Computed values

Co4GaSn3 (space group Pmmm, #47) by r2SCAN meta-GGA => net spin moment 0.4 Bohr magnetons per atom
hexagonal InFeO3 by HSE12s (remark: not the ground state) => net spin moment 1.0 Bohr magnetons per atom